Computed values

[r²SCAN+U] FeAlO3 (Pna21): theoretical nonpolar reference bandgap = 2.01 eV
[r²SCAN+rVV10] RbGeBr3 (rubidium germanium bromide) (Pna21): theoretical nonpolar reference bandgap = 0.91 eV
[r2SCAN] InAlN2 (Pna21): theoretical nonpolar reference bandgap = 1.36 eV
[r²SCAN+U] Ni2MnGeO6 (R3): theoretical nonpolar reference bandgap = 1.12 eV
[r²SCAN+U] MnScO3 (P63cm): theoretical nonpolar reference bandgap = 1.10 eV
[r²SCAN+rVV10] In3ZrF7 (P1): theoretical nonpolar reference bandgap = 0.41 eV
[r²SCAN+rVV10] Sr11InSb9 (Iba2): theoretical nonpolar reference bandgap = 0.54 eV
[r2SCAN] Sr2Al2SiO7 (P21): theoretical nonpolar reference bandgap = 4.76 eV
[r2SCAN] KZnPO4 (potassium zinc phosphate) (Pna21): theoretical nonpolar reference bandgap = 4.41 eV
[r2SCAN] MgAl2TiO6 (R3): theoretical nonpolar reference bandgap = 2.79 eV
[r²SCAN+U] orthorhombic lithium hexafluoroferrate: theoretical nonpolar reference bandgap = 3.77 eV
[r2SCAN] MgP2 (Pna21): theoretical nonpolar reference bandgap = 0.78 eV
[r2SCAN] Zr3WN6 (Cmc21): theoretical nonpolar reference bandgap = 1.11 eV
[r²SCAN+rVV10] wurtzite cadmium sulfide: theoretical nonpolar reference bandgap = 1.44 eV
[r2SCAN] Ca2ZnP2 (Cmc21): theoretical nonpolar reference bandgap = 0.84 eV
[r2SCAN] AgZn2WO6 (P1): theoretical nonpolar reference bandgap = 0.52 eV